Relaxed structures from a DFT study of NiCp(NO) adsorbed on Si-terminated NiSi2(111) precovered with 7.8 Cl per nm²

They can include metastable forms and reference structures, such as a clean host or a free molecule. Learned potentials proposed many of the starting structures, and made any amorphous part.

A slab (C5Cl9H5NNi37OSi72), relaxed in rev-vdW-DF2 with the first 54 atoms held:
130
Lattice="11.5344 0 0 -5.7672 9.9891 0 0 0 32.5" pbc="T T F"
Si 0 2.22 6
Si 3.845 2.22 6
Si 7.69 2.22 6
Si -1.922 5.55 6
Si 1.922 5.55 6
Si 5.767 5.55 6
Si -3.845 8.879 6
Si 0 8.879 6
Si 3.845 8.879 6
Ni 1.922 1.11 6.785
Ni 5.767 1.11 6.785
Ni 9.612 1.11 6.785
Ni 0 4.44 6.785
Ni 3.845 4.44 6.785
Ni 7.69 4.44 6.785
Ni -1.922 7.769 6.785
Ni 1.922 7.769 6.785
Ni 5.767 7.769 6.785
Si 0 0 7.57
Si 3.845 0 7.57
Si 7.69 0 7.57
Si -1.922 3.33 7.57
Si 1.922 3.33 7.57
Si 5.767 3.33 7.57
Si -3.845 6.659 7.57
Si 0 6.659 7.57
Si 3.845 6.659 7.57
Si 1.922 1.11 9.139
Si 5.767 1.11 9.139
Si 9.612 1.11 9.139
Si 0 4.44 9.139
Si 3.845 4.44 9.139
Si 7.69 4.44 9.139
Si -1.922 7.769 9.139
Si 1.922 7.769 9.139
Si 5.767 7.769 9.139
Ni 0 0 9.924
Ni 3.845 0 9.924
Ni 7.69 0 9.924
Ni -1.922 3.33 9.924
Ni 1.922 3.33 9.924
Ni 5.767 3.33 9.924
Ni -3.845 6.659 9.924
Ni 0 6.659 9.924
Ni 3.845 6.659 9.924
Si 0 2.22 10.709
Si 3.845 2.22 10.709
Si 7.69 2.22 10.709
Si -1.922 5.55 10.709
Si 1.922 5.55 10.709
Si 5.767 5.55 10.709
Si -3.845 8.879 10.709
Si 0 8.879 10.709
Si 3.845 8.879 10.709
Si -1.88 3.316 12.3
Si 1.951 3.319 12.27
Si 5.787 3.31 12.281
Si -3.816 6.634 12.317
Si 0.018 6.647 12.298
Si 3.873 6.647 12.275
Si -5.737 9.984 12.292
Si -1.902 9.983 12.291
Si 1.948 9.987 12.292
Ni 3.859 2.207 13.043
Ni 7.725 2.215 13.005
Ni 1.954 5.539 13.006
Ni 5.772 5.518 13.045
Ni -3.826 8.885 13.044
Ni 0.035 8.881 13.041
Ni 3.873 8.869 13.04
Ni 0.057 2.206 13.056
Ni -1.88 5.509 13.098
Si 9.65 1.114 13.814
Si 1.95 7.747 13.819
Si 5.8 7.743 13.811
Si -1.897 7.766 13.787
Si 5.79 1.124 13.866
Si 0.063 4.414 13.902
Si 3.844 4.418 13.911
Si 7.7 4.417 13.891
Si 1.965 1.103 13.963
Si 7.723 2.195 15.411
Si 1.961 5.576 15.381
Si 0.079 2.218 15.496
Si 3.864 2.216 15.453
Si 5.761 5.513 15.475
Si -3.805 8.869 15.501
Si 0.049 8.9 15.484
Si 3.878 8.892 15.459
Si -1.915 5.498 15.58
Ni -1.892 7.755 16.015
Ni 5.821 1.136 16.137
Ni 9.645 1.12 16.051
Ni 1.974 7.774 16.072
Ni 5.803 7.754 16.056
Ni 3.795 4.446 16.197
Ni 7.641 4.381 16.176
Ni 0.053 4.456 16.176
Ni 1.98 1.064 16.3
Si -3.828 6.636 16.939
Si 0.006 6.746 16.916
Si 5.751 9.952 16.927
Si 9.589 3.293 16.977
Si 3.905 6.725 16.963
Si -1.8 9.926 16.989
Si 1.968 9.983 16.952
Si 6.177 3.091 17.494
N 4.508 3.762 17.838
Si 2.279 2.17 18.241
Cl 1.228 4.058 18.162
O 3.86 2.688 18.552
Ni 4.053 5.338 18.736
Cl -1.714 3.322 19.044
Cl -0.107 6.748 19.004
Cl -3.671 6.759 19.015
Cl -1.63 9.658 19.048
Cl 2.014 9.717 19.018
Cl 5.413 9.8 18.973
Cl 6.718 2.705 19.474
H 2.517 7.445 19.92
H 5.229 7.587 19.908
Cl 1.804 1.736 20.223
C 3.196 6.638 20.174
C 4.636 6.718 20.163
C 5.134 5.446 20.543
H 6.177 5.156 20.603
C 2.823 5.346 20.647
C 4.005 4.6 20.825
H 1.808 4.979 20.768
H 4.063 3.546 21.084

A slab (C5Cl9H5NNi37OSi72), relaxed in rev-vdW-DF2 with the first 54 atoms held:
130
Lattice="11.5344 0 0 -5.7672 9.9891 0 0 0 32.5" pbc="T T F"
Si 0 2.22 6
Si 3.845 2.22 6
Si 7.69 2.22 6
Si -1.922 5.55 6
Si 1.922 5.55 6
Si 5.767 5.55 6
Si -3.845 8.879 6
Si 0 8.879 6
Si 3.845 8.879 6
Ni 1.922 1.11 6.785
Ni 5.767 1.11 6.785
Ni 9.612 1.11 6.785
Ni 0 4.44 6.785
Ni 3.845 4.44 6.785
Ni 7.69 4.44 6.785
Ni -1.922 7.769 6.785
Ni 1.922 7.769 6.785
Ni 5.767 7.769 6.785
Si 0 0 7.57
Si 3.845 0 7.57
Si 7.69 0 7.57
Si -1.922 3.33 7.57
Si 1.922 3.33 7.57
Si 5.767 3.33 7.57
Si -3.845 6.659 7.57
Si 0 6.659 7.57
Si 3.845 6.659 7.57
Si 1.922 1.11 9.139
Si 5.767 1.11 9.139
Si 9.612 1.11 9.139
Si 0 4.44 9.139
Si 3.845 4.44 9.139
Si 7.69 4.44 9.139
Si -1.922 7.769 9.139
Si 1.922 7.769 9.139
Si 5.767 7.769 9.139
Ni 0 0 9.924
Ni 3.845 0 9.924
Ni 7.69 0 9.924
Ni -1.922 3.33 9.924
Ni 1.922 3.33 9.924
Ni 5.767 3.33 9.924
Ni -3.845 6.659 9.924
Ni 0 6.659 9.924
Ni 3.845 6.659 9.924
Si 0 2.22 10.709
Si 3.845 2.22 10.709
Si 7.69 2.22 10.709
Si -1.922 5.55 10.709
Si 1.922 5.55 10.709
Si 5.767 5.55 10.709
Si -3.845 8.879 10.709
Si 0 8.879 10.709
Si 3.845 8.879 10.709
Si -1.896 3.314 12.302
Si 1.949 3.314 12.302
Si 5.794 3.314 12.302
Si -3.818 6.644 12.302
Si 0.027 6.644 12.303
Si 3.872 6.644 12.302
Si -5.74 9.973 12.302
Si -1.895 9.973 12.302
Si 1.949 9.974 12.302
Ni 0.028 2.204 13.03
Ni 3.873 2.203 13.028
Ni 7.717 2.204 13.028
Ni -1.894 5.533 13.028
Ni 1.951 5.534 13.029
Ni 5.795 5.533 13.028
Ni -3.816 8.862 13.029
Ni 0.028 8.863 13.028
Ni 3.873 8.863 13.029
Si 1.951 1.094 13.822
Si 5.795 1.093 13.826
Si 9.639 1.094 13.821
Si 0.027 4.425 13.825
Si 3.873 4.423 13.823
Si 7.717 4.424 13.826
Si -1.894 7.753 13.828
Si 1.95 7.754 13.827
Si 5.795 7.753 13.825
Si 0.049 2.193 15.514
Si 3.895 2.191 15.513
Si 7.737 2.193 15.513
Si -1.874 5.522 15.514
Si 1.971 5.522 15.514
Si 5.816 5.521 15.512
Si -3.795 8.85 15.513
Si 0.049 8.85 15.514
Si 3.894 8.852 15.511
Ni 1.974 1.08 16.067
Ni 5.817 1.08 16.073
Ni 9.66 1.083 16.066
Ni 0.05 4.412 16.071
Ni 3.896 4.41 16.068
Ni 7.739 4.412 16.073
Ni -1.872 7.74 16.075
Ni 1.973 7.742 16.074
Ni 5.817 7.739 16.072
Si -1.874 3.301 16.972
Si 1.973 3.301 16.969
Si 5.817 3.301 16.974
Si -3.796 6.631 16.976
Si 0.051 6.631 16.977
Si 3.895 6.63 16.967
Si -5.718 9.961 16.959
Si -1.873 9.96 16.975
Si 1.972 9.961 16.971
Cl -1.871 3.299 19.042
Cl 1.967 3.298 19.037
Cl 5.812 3.307 19.046
Cl 3.885 6.603 19.042
Cl -5.734 9.985 19.032
Cl -1.889 9.965 19.047
Cl 1.974 9.983 19.048
Cl -3.79 6.629 19.053
Cl 0.053 6.628 19.05
H 5.822 7.764 21.131
H 3.239 8.531 21.335
O 0.133 2.82 21.857
C 5.341 8.15 22.026
N -0.142 1.716 22.126
C 3.975 8.555 22.134
Ni 11.001 0.203 22.534
C 5.969 8.372 23.289
H -4.522 8.183 23.523
C 3.758 9.026 23.465
H 2.826 9.421 23.858
C 4.992 8.914 24.179
H 5.16 9.209 25.211

A slab (C5Cl9H5NNi37OSi72), relaxed in rev-vdW-DF2 with the first 54 atoms held:
130
Lattice="11.5344 0 0 -5.7672 9.9891 0 0 0 32.5" pbc="T T F"
Si 0 2.22 6
Si 3.845 2.22 6
Si 7.69 2.22 6
Si -1.922 5.55 6
Si 1.922 5.55 6
Si 5.767 5.55 6
Si -3.845 8.879 6
Si 0 8.879 6
Si 3.845 8.879 6
Ni 1.922 1.11 6.785
Ni 5.767 1.11 6.785
Ni 9.612 1.11 6.785
Ni 0 4.44 6.785
Ni 3.845 4.44 6.785
Ni 7.69 4.44 6.785
Ni -1.922 7.769 6.785
Ni 1.922 7.769 6.785
Ni 5.767 7.769 6.785
Si 0 0 7.57
Si 3.845 0 7.57
Si 7.69 0 7.57
Si -1.922 3.33 7.57
Si 1.922 3.33 7.57
Si 5.767 3.33 7.57
Si -3.845 6.659 7.57
Si 0 6.659 7.57
Si 3.845 6.659 7.57
Si 1.922 1.11 9.139
Si 5.767 1.11 9.139
Si 9.612 1.11 9.139
Si 0 4.44 9.139
Si 3.845 4.44 9.139
Si 7.69 4.44 9.139
Si -1.922 7.769 9.139
Si 1.922 7.769 9.139
Si 5.767 7.769 9.139
Ni 0 0 9.924
Ni 3.845 0 9.924
Ni 7.69 0 9.924
Ni -1.922 3.33 9.924
Ni 1.922 3.33 9.924
Ni 5.767 3.33 9.924
Ni -3.845 6.659 9.924
Ni 0 6.659 9.924
Ni 3.845 6.659 9.924
Si 0 2.22 10.709
Si 3.845 2.22 10.709
Si 7.69 2.22 10.709
Si -1.922 5.55 10.709
Si 1.922 5.55 10.709
Si 5.767 5.55 10.709
Si -3.845 8.879 10.709
Si 0 8.879 10.709
Si 3.845 8.879 10.709
Si -1.896 3.313 12.302
Si 1.949 3.313 12.303
Si 5.794 3.314 12.303
Si -3.819 6.644 12.302
Si 0.027 6.643 12.302
Si 3.872 6.643 12.303
Si -5.741 9.973 12.302
Si -1.897 9.974 12.302
Si 1.949 9.974 12.302
Ni 0.028 2.202 13.028
Ni 3.872 2.203 13.029
Ni 7.718 2.203 13.029
Ni -1.895 5.533 13.029
Ni 1.951 5.532 13.029
Ni 5.795 5.533 13.029
Ni -3.818 8.864 13.027
Ni 0.028 8.863 13.029
Ni 3.873 8.863 13.028
Si 1.949 1.093 13.829
Si 5.794 1.095 13.827
Si 9.64 1.093 13.828
Si 0.027 4.421 13.82
Si 3.873 4.422 13.827
Si 7.716 4.423 13.828
Si -1.897 7.754 13.819
Si 1.95 7.753 13.821
Si 5.795 7.753 13.827
Si 0.048 2.187 15.513
Si 3.893 2.19 15.514
Si 7.737 2.191 15.514
Si -1.876 5.519 15.512
Si 1.972 5.518 15.513
Si 5.815 5.52 15.514
Si -3.8 8.852 15.513
Si 0.047 8.852 15.511
Si 3.894 8.851 15.513
Ni 1.971 1.08 16.077
Ni 5.816 1.081 16.074
Ni 9.661 1.079 16.075
Ni 0.049 4.405 16.064
Ni 3.895 4.409 16.074
Ni 7.738 4.409 16.075
Ni -1.878 7.741 16.063
Ni 1.973 7.74 16.065
Ni 5.816 7.739 16.075
Si 0.046 6.629 16.944
Si -1.873 3.3 16.975
Si 1.971 3.3 16.976
Si 5.816 3.3 16.977
Si -3.796 6.63 16.974
Si 3.893 6.63 16.971
Si -5.719 9.959 16.979
Si -1.874 9.958 16.976
Si 1.971 9.959 16.972
Cl -1.868 3.309 19.049
Cl -3.788 6.634 19.048
Cl 0.027 6.623 19.004
Cl 3.879 6.631 19.046
Cl 1.96 9.949 19.047
Cl 1.959 3.316 19.051
Cl 5.812 3.3 19.051
Cl -1.868 9.944 19.05
Cl -5.723 9.959 19.053
H 2.594 8.135 21.739
H 2.353 5.448 21.945
C 1.671 7.588 21.914
C 1.544 6.17 22.023
C 0.375 8.163 22.088
H 0.139 9.224 22.07
C 0.169 5.867 22.266
C -0.554 7.099 22.306
H -0.251 4.875 22.407
H -1.62 7.209 22.485
Ni 0.92 7.083 23.809
N 1.194 7.187 25.396
O 1.405 7.265 26.543

A slab (C5Cl9H5NNi37OSi72), relaxed in rev-vdW-DF2 with the first 54 atoms held:
130
Lattice="11.5344 0 0 -5.7672 9.9891 0 0 0 32.5" pbc="T T F"
Si 0 2.22 6
Si 3.845 2.22 6
Si 7.69 2.22 6
Si -1.922 5.55 6
Si 1.922 5.55 6
Si 5.767 5.55 6
Si -3.845 8.879 6
Si 0 8.879 6
Si 3.845 8.879 6
Ni 1.922 1.11 6.785
Ni 5.767 1.11 6.785
Ni 9.612 1.11 6.785
Ni 0 4.44 6.785
Ni 3.845 4.44 6.785
Ni 7.69 4.44 6.785
Ni -1.922 7.769 6.785
Ni 1.922 7.769 6.785
Ni 5.767 7.769 6.785
Si 0 0 7.57
Si 3.845 0 7.57
Si 7.69 0 7.57
Si -1.922 3.33 7.57
Si 1.922 3.33 7.57
Si 5.767 3.33 7.57
Si -3.845 6.659 7.57
Si 0 6.659 7.57
Si 3.845 6.659 7.57
Si 1.922 1.11 9.139
Si 5.767 1.11 9.139
Si 9.612 1.11 9.139
Si 0 4.44 9.139
Si 3.845 4.44 9.139
Si 7.69 4.44 9.139
Si -1.922 7.769 9.139
Si 1.922 7.769 9.139
Si 5.767 7.769 9.139
Ni 0 0 9.924
Ni 3.845 0 9.924
Ni 7.69 0 9.924
Ni -1.922 3.33 9.924
Ni 1.922 3.33 9.924
Ni 5.767 3.33 9.924
Ni -3.845 6.659 9.924
Ni 0 6.659 9.924
Ni 3.845 6.659 9.924
Si 0 2.22 10.709
Si 3.845 2.22 10.709
Si 7.69 2.22 10.709
Si -1.922 5.55 10.709
Si 1.922 5.55 10.709
Si 5.767 5.55 10.709
Si -3.845 8.879 10.709
Si 0 8.879 10.709
Si 3.845 8.879 10.709
Si -1.895 3.315 12.302
Si 1.95 3.315 12.302
Si 5.795 3.315 12.302
Si -3.817 6.644 12.302
Si 0.027 6.644 12.302
Si 3.873 6.645 12.302
Si -5.739 9.974 12.302
Si -1.894 9.973 12.302
Si 1.95 9.974 12.302
Ni 0.029 2.204 13.029
Ni 3.874 2.204 13.028
Ni 7.717 2.205 13.028
Ni -1.894 5.534 13.028
Ni 1.952 5.534 13.029
Ni 5.796 5.534 13.028
Ni -3.816 8.863 13.029
Ni 0.029 8.863 13.028
Ni 3.874 8.864 13.029
Si 1.952 1.094 13.821
Si 5.796 1.094 13.826
Si 9.64 1.095 13.821
Si 0.028 4.425 13.824
Si 3.874 4.424 13.822
Si 7.718 4.424 13.826
Si -1.893 7.753 13.827
Si 1.951 7.754 13.827
Si 5.796 7.753 13.825
Si 0.05 2.194 15.513
Si 3.896 2.192 15.513
Si 7.737 2.194 15.513
Si -1.873 5.523 15.514
Si 1.972 5.524 15.514
Si 5.817 5.522 15.512
Si -3.794 8.852 15.513
Si 0.05 8.851 15.514
Si 3.895 8.854 15.511
Ni 1.975 1.082 16.066
Ni 5.818 1.081 16.074
Ni 9.661 1.085 16.067
Ni 0.051 4.414 16.07
Ni 3.897 4.411 16.068
Ni 7.74 4.413 16.072
Ni -1.871 7.741 16.075
Ni 1.975 7.743 16.074
Ni 5.818 7.741 16.072
Si -1.873 3.303 16.972
Si 1.975 3.303 16.968
Si 5.818 3.302 16.974
Si -3.795 6.633 16.975
Si 0.052 6.633 16.977
Si 3.896 6.631 16.967
Si -5.716 9.963 16.959
Si -1.872 9.961 16.975
Si 1.974 9.962 16.973
Cl 0.039 0 19.033
Cl -1.869 3.3 19.042
Cl 1.97 3.303 19.036
Cl 5.813 3.308 19.046
Cl 0.054 6.63 19.05
Cl 3.891 6.607 19.043
Cl -1.89 9.966 19.048
Cl 1.976 9.984 19.049
Cl -3.786 6.629 19.053
H 5.904 7.762 21.131
H 3.316 8.51 21.335
O 0.192 2.818 21.855
C 5.421 8.146 22.026
N -0.083 1.713 22.123
C 4.052 8.541 22.135
Ni 11.067 0.199 22.531
C 6.048 8.375 23.288
H -4.441 8.194 23.522
C 3.833 9.011 23.465
H 2.898 9.4 23.858
C 5.067 8.91 24.178
H 5.235 9.208 25.21
